formula; case; method; remark; ε(+3/+2) − E_VBM, a-InGaZn4O7 [eV]
Ga interstitial near the amorphous Al2O3/amorphous InGaZn4O7 interface; 0.2 Å into the amorphous Al2O3 from interface 1, bonded to 4 O at charge +3, bonded to 3 O + 2 Zn at charge +1; TASK; "one site in one model; one charge is only metastable; includes a wider rearrangement of the stack; the defect moves or rebonds away from this site; not converged with the cell's size; its depth differs with its charge; the same calculation in HSE06 missed its lab check"; 2.53